Simulation summary

| Compound | Symmetry | Case | Functional | Remark | Result |
|---|---|---|---|---|---|
| SbSi2Te3Y6 | No. 2 | In dopant on a Si site (In_Si), 1/6 substitution | r2SCAN meta-GGA | - | a-axis length 4.295 Å; lattice parameter b 8.712 Å; unit cell dimension c 9.696 Å; doped-site bond distance d_avg, averaged over the 6 nearest neighbours 3.013 Å; relative change in volume per atom 0.988 % |
| SrPd2Ga3 | P6/mmm | - | SevenNet-0 (machine-learned potential) | - | modulus of rigidity (Hill average) 22.26 GPa; polycrystalline Young's modulus (Hill) 60.84 GPa; C11 90.71 GPa; C12 51.93 GPa; C13 70.66 GPa; C33 155.9 GPa |
| ZrTi2Se6 (zirconium titanium selenide) | No. 12 | - | vdW-DF3-opt1 | - | near-Fermi-level density of states (DOS, window half-width ≈ 0.2 eV) 0.222 states/eV per atom |
| zinc-blende boron phosphide | - | Cr dopant on a B site (Cr_B), 1/27 substitution | r²SCAN+rVV10 | - | energy of substitution 3.85 eV |
| Zr2RuZn | P4/mmm | - | PET-MAD-S 1.6 (machine-learned potential) | - | C44 31.12 GPa; Voigt-Reuss-Hill Poisson ratio ν_VRH 0.382; polycrystalline P-wave velocity 4.416 km s⁻¹; vt (polycrystal) 1.930 km s⁻¹; ΘD (elastic) 248.0 K |
| SrO2 (strontium peroxide) | No. 15 | (010) facet, film thickness 7.6 Å | HSE06 hybrid DFT | - | surface energy per unit area 0.97 J m-2 |
| La5NO2S2Se2 | No. 12 | - | r2SCAN meta-GGA | - | D_calc 5.806 g/cc; mean nearest-neighbour (NN) spacing 2.595 Å; a-axis length 16.14 Å; lattice parameter b 4.128 Å; unit cell dimension c 16.84 Å; conventional-cell β 101.1 deg |
| KNa4I5 | Immm | (100) surface, 6.9 Å film | r2SCAN meta-GGA | - | IP 5.57 eV |
| Ca2Ni4InSi3 | P-4m2 | - | r2SCAN meta-GGA | - | a-axis length 4.067 Å; unit cell dimension c 9.714 Å |
| Ca-Y-Cu-Al compound CaY2Cu2Al7 | No. 12 | neutral interstitial C atom (C_i), 36-atom simulation cell | r2SCAN meta-GGA | - | near-Fermi-level density of states (DOS, window half-width ≈ 0.4 eV) 0.328 states/eV per atom |
| Sr-Mg-Zn compound SrMg6Zn4 | No. 187 | - | rev-vdW-DF2 | - | near-Fermi-level density of states (DOS, window half-width ≈ 0.4 eV) 0.384 states/eV per atom |
| LiRuO3 (lithium ruthenium oxide) | No. 167 | - | DFT-LDA | doubtful: a missing or small moment may come from starting with too little spin, or none | near-Fermi-level density of states (DOS, window half-width ≈ 0.4 eV) 0.630 states/eV per atom |
| MgZrRhIn | F-43m | - | PET-MAD-S 1.6 (machine-learned potential) | - | min. optical phonon freq. at Γ (imag. as negative) 134.9 cm-1 |
| YC (yttrium monocarbide) | No. 12 | neutral vacant Y site (Va_Y) (5-fold site), 24-atom simulation cell | optB88-vdW | - | near-Fermi-level density of states (DOS, window half-width ≈ 0.4 eV) 0.537 states/eV per atom |
| Co9Se8 (cobalt selenide) | No. 139 | neutral vacant Co site (Va_Co) (7-fold site), Se-rich limit, 34-atom supercell | SevenNet-l3i5 (machine-learned potential) | - | E_f 0.23 eV |
| CaGa2O4 (calcium gallate) | No. 227 | neutral interstitial H atom (H_i), 28-atom simulation cell | OFR2 | doubtful: the cells may differ in a second way, such as a distortion that only some of them made, so their differences needn't come from the stated change | calculated largest energy gap near the Fermi level 2.309 eV; calculated energy gap between occupied and unoccupied states 0.000 eV |
| La-Pt-Ga-Al compound La2Pt4Ga3Al | No. 115 | neutral antisite Pt on the La sublattice (Pt_La), 30-atom simulation cell | HISS | - | near-Fermi-level density of states (DOS, window half-width ≈ 0.4 eV) 0.480 states/eV per atom |
| Bi4Sb2SeTe8 | - | neutral Bi vacancy (next to 2 Se and 4 Te) in a sheet, 30-atom cell | r²SCAN+D3(BJ)-ATM | doubtful: the cell, or its vacuum, may be too small for this result | work function φ 5.43 eV |
| Bi2GaHf2TaZr3 | No. 38 | - | r2SCAN meta-GGA | - | V/N 21.8 A^3/atom |
| Zr2PdAl3 | P63/mmc | - | HSEsol+SOC | - | near-Fermi-level density of states (DOS, window half-width ≈ 0.4 eV) 0.682 states/eV per atom |
| Mg-Y-Sn compound MgYSn2 | No. 123 | neutral vacant Mg site (Va_Mg), 32-atom simulation cell, with respect to the elemental phases | HSE06 hybrid DFT | doubtful: it includes the strain energy of another functional's geometry | E_f 0.67 eV |
| Pt5Sn | C2/m | (100) surface, 16.7 Å film | r2SCAN meta-GGA | - | surface energy per unit area 1.84 J m-2 |
| Br3ClCs2Yb | No. 71 | - | r2SCAN meta-GGA | doubtful | orientationally averaged effective hole mass (harmonic average) 2.424 m_e |
| Bi4Ge3O12 (BGO) | No. 220 | Si dopant on a Bi site (Si_Bi), 1/8 substitution | DFT (PBEsol) | - | energy of substitution -0.55 eV |
| AcN4PZn2 | No. 121 | As dopant on a N site (As_N), 1/16 substitution | r2SCAN meta-GGA | doubtful | energy of substitution 2.35 eV |
| delafossite copper indium oxide | - | Gd dopant on an In site (Gd_In), 1/7 substitution | PBEsol0 | - | calculated largest energy gap near the Fermi level 2.638 eV; calculated energy gap between occupied and unoccupied states 2.638 eV; net spin magnetization integrated over the cell 7 μB; largest on-site spin moment 6.924 μB |
| AlB2GaN4 | No. 156 | Ge dopant on a Ga site (Ge_Ga) (site 1 of 2), 12.5% Ge substitution | DFT (PBEsol) | - | calculated largest energy gap near the Fermi level 1.811 eV; calculated energy gap between occupied and unoccupied states 0.000 eV |
| Ta-Ru compound TaRu | No. 65 | (110) facet, film thickness 9.0 Å | HSE06 hybrid DFT | - | work function φ 4.56 eV |
| Ca-Mg-In compound CaMgIn | No. 62 | (001) facet, film thickness 17.5 Å | AM05 | - | near-Fermi-level density of states (DOS, window half-width ≈ 0.2 eV) 0.731 states/eV per atom |
| CdAt2 | R-3m | - | TASK | doubtful | electron effective mass m* 0.20 m_e |
| AsCuGa2Te2 | - | film with its surfaces parallel to the (100) planes, with a thickness of about 10 Å, orientation given in the ordered crystal's own axes | HISS | - | conduction band minimum below the vacuum level 3.98 eV |
| Ta2Sn3Se10 (tantalum tin selenide) | No. 164 | - | rVV10 | - | near-Fermi-level density of states (DOS, window half-width ≈ 0.4 eV) 0.336 states/eV per atom |